{"formula": "CoSn", "sg": "Pm-3m", "xc": "LDA", "volume [Å³ per atom]": 15}